| Formula | Symmetry | Theory | Largest long-lived d-shell local moment in the paramagnetic state [Bohr magnetons] | Instantaneous d-shell moment (maximum over sites) [Bohr magnetons] |
|---|---|---|---|---|
| TaFe6Ga | P4/mmm | PBEsol+DMFT | 1.565 | 2.192 |